Calculated properties

* dissociative electron attachment to gas-phase MoOClBr yielding MoOBr⁻ + Cl: CCSD(T)//ωB97X-D3(BJ) (remark: not checked against measurements; some of this molecule's thresholds have a large triples correction; a ground state's spin is unsure) 0 K thermochemical limit for the reaction 2.82 eV